First-principles data

a single Al adatom at an A step (with a square microfacet) of Al(111) by transition-state theory on RPBE with r²SCAN+rVV10's prefactor (remark: the same calculation in r2SCAN+rVV10 missed its lab check on barriers) => jump rate per path parallel to the step at its foot, 25 °C 9e+06 s⁻¹, jump rate per path parallel to the step at its foot, 100 °C 1.3e+08 s⁻¹, jump rate per path parallel to the step at its foot, 250 °C 2.8e+09 s⁻¹, jump rate per path parallel to the step at its foot, 400 °C 1.5e+10 s⁻¹
the reaction CH2C(CH)N* → CH2CCH* + N* on Al-terminated θ-CuAl2(001) by optB88-vdW//rev-vdW-DF2 (remark: the same calculation in rev-vdW-DF2 missed its lab check; the surface itself rearranges) => activation barrier relative to the adsorbed reactant 1.35 eV
a-SiO$_2$ slab with 4.1 surface OH per nm², reaction O-[C5H13O2Si]* + HfI4 → O-HfI3* + [C5H13O2Si]I at a full inhibitor layer of trimethoxy(propyl)silane (bound by Si(nPr)(OMe)3 + H* → SiC5H13O2* + CH4O; 2.8 per nm²), less one molecule per cell,, 1.45 nm² of surface per supercell by rev-vdW-DF2//r²SCAN+rVV10 (remark: not checked against measurements; one patch of a glass that a learned potential made; the slab has a lower form) => E$_{TS}$ relative to the separated reactants 0.98 eV, E$_{TS}$ − E$_{IS}$, with the adsorbed state as initial state (IS) 2.08 eV, reaction energy from the separated reactants to the adsorbed products -0.08 eV, ΔE$_{rxn}$ (separated reactants → separated products) 0.46 eV
freestanding (100)-oriented tetragonal HfO$_2$ (P42/nmc) thin film with a thickness of 8 cation layers, orientation given for a 3.6 × 3.6 × 5.2 Å bulk cell, each surface carrying 1 adsorbed HF per 37 Å² by r²SCAN+rVV10 (remark: not checked against measurements; it may have no barrier to the lower form; only metastable) => surface stress f$_{xx}$ (x along the 5.16 Å cell edge, tensile > 0) -1.60 N/m, diagonal component of the surface stress tensor perpendicular to the 5.16 Å lattice vector (tension taken as positive) 2.60 N/m, absolute shear surface stress along the 5.16 Å lattice vector 0.01 N/m
Al-adatom-stabilized clean AlN(0001)-(2×2) surface, reaction GeH4(g) → GeH3* + H* (dissociative adsorption; GeH3 goes to the Al rest atom and H to the Al adatom) at an adatom and the nearest rest atom (bare Al and bare Al), slab model with a 1.00 nm² lateral cell by transition-state theory on ωB97M-V//r²SCAN+rVV10 (remark: r2SCAN+rVV10 missed its lab check on barriers; one fragment hasn't reached its own site) => base-10 logarithm of the per-site rate (s⁻¹, per free site) of barrier crossing from the gas at 1 Torr and 1100 °C 4.0, base-10 logarithm of the per-site rate (s⁻¹, per free site) of barrier crossing from the gas at 1 Torr and 1350 °C 3.9, base-10 logarithm of the per-site rate (s⁻¹, per free site) of barrier crossing from the gas at 1 Torr and 1600 °C 3.9, log10[k(1100 °C)/s⁻¹], starting from the adsorbed state 11.1, log10[k(1350 °C)/s⁻¹], starting from the adsorbed state 11.3, log10[k(1600 °C)/s⁻¹], starting from the adsorbed state 11.4
Al2La in Fd-3m, La vacancy by PBEsol + dilute-defect thermodynamics (remark: the same calculation in r2SCAN missed its lab check on diffusion in compounds) => E$_f$^eff (300 °C, stoichiometric) 1.47 eV, effective formation energy at 300 °C with 0.2 at.% excess Al 0.48 eV, effective formation energy at 300 °C with 0.2 at.% excess La 2.77 eV
hydroxyl-terminated α-Al$_2$O$_3$(0001) at a bridging OH coverage of 15.3 nm⁻², intact adsorbed GaF3, adsorbed at a surface density of 0.73 × 10¹⁴ per cm² by r²SCAN on r²SCAN+rVV10 geometries => E$_{vac}$(with adsorbate) − E$_{vac}$(without adsorbate) 1.01 eV
F interstitial defect in amorphous InGaZnO$_4$, site where it relaxes to a fluoride ion in the -1 charge state, F coordinated to Ga (1.88 Å) and In (2.39 Å), Fermi level at the CBM, relative to ½F$_2$ by r²SCAN (remark: a learned potential made the glass; not checked against measurements; one site in one model; includes a lasting rearrangement of the glass) => charged-state formation energy (q = -1) -3.18 eV
[Si(C$_9$H$_6$NO)(OH)$_3$]⁰(aq), trigonal bipyramidal, singlet, ligand bound by 1 phenolic O and 1 ring N; ligand, in any protonation state: 8-hydroxyquinolinate by ωB97M-V/SMD//B3LYP-D4 with no outer waters => HOMO eigenvalue -8.469 eV, energy of the lowest unoccupied molecular orbital (which may be diffuse) -0.131 eV, Gibbs energy of solvation in a continuum solvent -64.4 kJ mol⁻¹, dipole moment μ 6.18 D
polar orthorhombic (Pca21) Hf0.75Zr0.25O2 with uncompensated vacancies on 1.56% of the O sites, stress-free, one quasi-random Hf24Zr8O63 cell, uniform polarization reversal with oxygen crossing the cation planes, through Pbcm by r²SCAN+rVV10 => V‡ per cation site 32.27 Å3, calculated electronic band gap (at the transition state) 2.27 eV
Ir(211) with adsorbed CF$_2$C(O)CC(CF$_3$)O by rev-vdW-DF2 => d(C_ads–Ir_surf), shortest 1.96 Å, d(O_ads–Ir_surf), shortest 2.00 Å, largest O-C bond length inside the adsorbate 1.30 Å, d$_{max}$(C-C) within the adsorbate 1.55 Å, largest C-F bond length inside the adsorbate 1.38 Å
2×1-reconstructed Si(100) with both atoms of each dimer terminated by one H apiece, inhibitor layer of 3-hexyne (bound by hexyne + H* → C6H11*), 1.18 nm² of surface per supercell by r²SCAN+rVV10 (remark: this method missed its lab check on layers' densities and losses; this layer may not form) => saturation coverage θ$_{sat}$ (filled until no sites remain or further molecules gain over 0.5 eV less than the first) 3.4 molecules per nm²
P21/c monoclinic phase of HfO$_2$ with Ga dopants on 9.38% of cation sites and P co-dopants on 9.38%, σ = 0, single SQS configuration, Hf$_{26}$Ga$_3$P$_3$O$_{64}$ by r²SCAN => mean static k value at fixed strain 17.5, ε$_{min}$^S (static, smallest principal value) 14.9, intermediate principal low-frequency dielectric constant at constant strain, ionic plus electronic 16.6, largest principal low-frequency dielectric constant, clamped (fixed strain) 21.0
vacuum-separated ZrO$_2$ (001) slab containing 8 cation planes and constructed from the non-centrosymmetric orthorhombic structure (space group Pca2_1), polar axis ∥ c, H$_2$O adsorbed on both sides (2 per side per 27 Å² cell), the positive side losing 1 H⁺ per cell to the negative side by r²SCAN+rVV10 (remark: the same calculation in HSE06 missed its lab check; sensitive to the arrangement of H; the k-mesh can miss a band edge) => depth of the bulk valence band maximum below the vacuum level of the positive polar face 6.10 eV, ionization energy from the bulk VBM at the negative polar surface 5.45 eV
organosilicate glass (SiCOH) with CH3/Si = 2/3 (Si$_{27}$C$_{18}$O$_{45}$H$_{54}$ model), one HF molecule, lowest-energy interstitial site of one cell, centre 1.47 Å from the nearest pristine host atom, shortest contact with the host H···O 1.62 Å by PBE0-D3(BJ) on r²SCAN+rVV10 geometries (remark: not checked against measurements; the glass is a bond-switching model) => dissolution energy (referenced to the free gas, negative if favorable) -0.50 eV
bare (001)-oriented monoclinic WO$_3$ surface, ordered monolayer of the phosphonic acid C4H11O3P (R-PO(OH)2 → RPO3H* + H*, R = butyl, H* on a surface anion), surface density 1.84 molecules per nm², 1 in each cell by r²SCAN+rVV10 on rev-vdW-DF2 geometries (remark: not checked against measurements; protons moved, so the layer isn't quite the equation's product) => average reaction energy per adsorbate (uncoated surface and gas as reference, negative = favourable) -2.53 eV
Lu-doped layered hexagonal GaN (16.7% of cation sites, layers held flat), on a wurtzite-phase (0001) template at +3% epitaxial strain, single quasirandom Ga$_{40}$Lu$_8$N$_{48}$ supercell by r²SCAN+rVV10 (remark: not checked against measurements) => energy above the wurtzite film 315.7 meV per formula unit
rearranged form of hydroxylated hexagonal La2O3(0001), with OH, after replacing 10.0 OH per nm² by Cl, removal of one surface atom as LaCl3(g), 1.20 nm² cell by r²SCAN+rVV10 (remark: not checked against measurements; a rebuilt layer, which a real surface needn't reach; an upper bound) => E$_{removal}$ (easiest site found, any ligands from the surface) 5.21 eV
transition state of the gas-phase reaction Hf(N(CH3)2)3Cp + cyclo[OSiH2OSiH2] → Hf(OSiH2OSiH2N(CH3)2)(N(CH3)2)2Cp, singlet path, step 2 of 2; second reactant: a molecular model of a siloxane ring of two Si; surface modeled: silica by ωB97X-D3(BJ) => Hf–N separation for the bond that undergoes scission in the reaction 2.32 Å, Mayer bond order (MBO) of the Hf–N bond cleaved during the reaction 0.42, Si–O separation for the bond that undergoes scission in the reaction 1.96 Å, Mayer bond order (MBO) of the Si–O bond cleaved during the reaction 0.55, hafnium–oxygen distance for the bond that the reaction forms 2.19 Å, Hf-O MBO (bond formed on reaction) 0.43
aqueous cleavage of the Si-As bond of SiH2(OH)-AsH2 (a cluster model of arsenic-doped silicon) by HF2⁻, 3 extra explicit H2O, [etchant] = 1 M, associative pathway by ωB97M-V/C-PCM//B3LYP-D4 (remark: this method missed its lab check; the change with temperature is unreliable) => lg(k/s⁻¹) per bond from Eyring theory at 80 °C and c(etchant) = 1 mol/L 4.4
amorphous-phase In$_2$O$_3$, O atom (of a hydroxyl; neighbours In at 2.27 Å (which has 4 O), In at 2.32 Å (5 O), In at 2.34 Å (5 O); H at 0.993 Å; 0.99 Å from the defect) at interstitial H (charge -1; as a hydroxyl; nearest metals In at 2.6 Å, In at 2.7 Å, In at 2.8 Å, In at 2.8 Å and In at 3.1 Å) by HSE06 on r²SCAN geometries (remark: such values missed their lab check; a learned potential made the glass; it may ionize in a larger cell; metals trap two of the electrons, and in HSE06 such forms are almost never as stable as charge +1; includes a lasting rearrangement of the glass) => nuclear quadrupole coupling constant C_Q of ¹⁷O -3.95 MHz, EFG asymmetry parameter η 0.63
gas-phase dissociative electron attachment e⁻ + Ru(C2Me2)(CO)3 → Ru(C2Me2)(CO)2⁻ + CO, C2Me2: 2-butyne by ωB97M-V//ωB97X-D3(BJ) (remark: not checked against measurements) => 0 K thermochemical threshold energy 0.05 eV
B atom at an interstitial site inside a suspended 2H-WSe$_2$ monolayer by r²SCAN+rVV10 (remark: the same atoms are lower as another defect; such values missed their lab check) => (0/+1) defect level above the top of the valence band 0.53 eV, (0/+1) defect level below the bottom of the conduction band 1.17 eV, position of the +1/0 defect transition level relative to E$_{vac}$ -4.82 eV, (−1/0) defect level above the top of the valence band 1.14 eV, (−1/0) defect level below the bottom of the conduction band 0.57 eV, position of the 0/-1 defect transition level relative to E$_{vac}$ -4.21 eV
reaction Sc(MeCp)* → Sc* + (MeCp)* on Al/Sc-terminated Al3Sc(111) by optB88-vdW//rev-vdW-DF2 (remark: this method puts whole depositions too far uphill) => surface reaction energy ΔE, each adsorbate in its own cell 1.35 eV
NiSi in Pnma, Sn on Si's site by r²SCAN + defect scattering theory (remark: not checked against measurements) => Tr(Δρ$_0$)/(3c) (c → 0) 1.77 μΩ cm per at.%, dρ_0,a/dc (c → 0) 1.72 μΩ cm per at.%, specific residual resistivity along the b axis (dilute limit) 1.94 μΩ cm per at.%, out-of-plane (c-axis) residual resistivity per at.%, dilute limit 1.64 μΩ cm per at.%
gaseous WF5(NEtMe)⁻, doublet, anion of: (ethylmethylamido)pentafluorotungsten by ωB97X-D3(BJ) => largest angle subtended at W by F and N 179 degrees
clean InP(110), reaction N (adatom) + P (top layer) → N (top layer) + P (adatom) (an adatom's exchange into the top layer), 1.47 nm² cell by transition-state theory on rev-vdW-DF2//r²SCAN+rVV10 (remark: not checked against measurements; its electronic state is in doubt) => base-10 logarithm of the rate constant (s⁻¹) at 400 °C, with an intermediate as the initial state 0.0, base-10 logarithm of the rate constant (s⁻¹) at 550 °C, with an intermediate as the initial state 2.4, base-10 logarithm of the rate constant (s⁻¹) at 700 °C, with an intermediate as the initial state 4.0
gas-phase dissociation Ru(MeCp)(dmpd) → Ru(dmpd) + MeCp, dmpd: 2,4-dimethylpentadienyl by B2GP-PLYP-D3(BJ)//ωB97X-D3(BJ) (remark: not checked against measurements) => D_0 5.75 eV
fcc Cu Σ3(111)[1$\bar{1}$0] symmetrical tilt grain boundary with F solute, one impurity atom per 0.66 nm² by r²SCAN (remark: not checked against measurements) => energy change on moving the solute from a substitutional site in bulk Cu to its most stable site on either fracture surface -2.43 eV
cleavage of chlorine from surface-bound SiClF, with SiF and Cl both staying adsorbed, on Mo$_3$Si(110) terminated by silicon by harmonic transition-state theory on optB88-vdW//rev-vdW-DF2 (remark: the same calculation in rev-vdW-DF2 missed its lab check on barriers) => log10(k$_f$/s⁻¹) at 200 °C 7.9, log10(k$_f$/s⁻¹) at 300 °C 8.8, log10(k$_f$/s⁻¹) at 400 °C 9.4, log10 of the backward rate constant in site⁻¹ s⁻¹ at 300 °C and unit coverages 9.7
[SiF$_3$(OH)(H$_2$O)$_2$]⁰(aq), octahedral, spin multiplicity 1 by B3LYP-D4/C-PCM with 12 explicit outer waters => d$_{avg}$(Si–F) 1.698 Å, mean Si–O(hydroxo) distance 1.700 Å, d$_{avg}$(Si–OH₂) 1.868 Å, number of solute–H···OH₂ hydrogen bonds to the outer waters 5, count of accepted hydrogen bonds from outer-sphere water 3
aqueous half-reaction [MoCl2(OH)3(H2O)]⁻ + H⁺ + e⁻ ⇌ [MoCl2(OH)2(H2O)2]⁻ by r²SCAN-D4/SMD//B3LYP-D4 with no outer waters (remark: the same calculation in ωB97M-V/SMD missed its lab check; the method's mean absolute error on like measurements is 0.26 V) => standard reduction potential vs. SHE -0.69 V